{"formula": "HfScZnAl₃", "sg": "R3m", "xc": "MS0", "remark": "doubtful: it includes the strain energy of another functional's geometry", "energy of mixing from Sc2ZnAl3 and Hf2ZnAl3 in the R-3m structure [meV/atom]": 24.32}
{"formula": "Ti₆ZnBi", "sg": "Pm3̄", "xc": "OFR2", "density of states within about 0.4 eV of the Fermi level [states/eV per atom]": 1.386}
{"formula": "HfZr₂V₂N₅", "sg": "R3̄m", "xc": "DFT (PBEsol)", "remark": "not the ground state; doubtful", "density of states within about 0.4 eV of the Fermi level [states/eV per atom]": 0.572}
{"formula": "Cs2ThCl6", "sg": "Fm-3m", "case": "(111) surface, 18.5 Å film", "xc": "HSE06 hybrid DFT", "surface energy [J/m²]": 0.0}